Simulation summary

## anion dissociation (NbH2⁻ → NbH⁻ + H, gas phase)
ωB97M-V//ωB97X-D3(BJ) results
remark: not checked against measurements; a ground state's spin is unsure
dissociation energy at 0 K: 2.98 eV

## gas-phase dissociation BCl3(PMe3)⁻ (in loosely held pieces) → BCl3⁻ + PMe3
ωB97M-V//ωB97X-D3(BJ) results
remark: not checked against measurements; the ion is at best metastable; a dipole-bound anion wouldn't show in this basis
dissociation energy at 0 K: 0.26 eV

## the gas-phase dissociation CpH⁺ → C5H5 (SMILES [C]1=CCC=C1) + H⁺, parent molecule: cyclopentadiene
ωB97M-V//ωB97X-D3(BJ) results
remark: not checked against measurements
dissociation energy at 0 K: 10.12 eV

## gas-phase dissociation MgMe(NH2)⁺ → MgMe⁺ + NH2
ωB97M-V//ωB97X-D3(BJ) results
remark: not checked against measurements
dissociation energy at 0 K: 1.80 eV